compound; system; functional; remark; net Bader charge on the adsorbate's original atoms [e]; vacuum level shift on adsorption [eV]
acetic acid adsorbed on bare wurtzite ZnO(10-10); coverage 0.75 per nm², reacted: split into C2H3O2 (on Zn) and H (on O), 1 O-H bond opened; r²SCAN+rVV10; -; -0.11; -0.34
bare m-ZrO2(001) with adsorbed HCl; coverage 0.93 per nm², reacted: split into Cl (on Zr) and H (on O), 1 Cl-H bond opened; r²SCAN+rVV10; the surface is metastable, as it has a lower form; -0.09; 0.32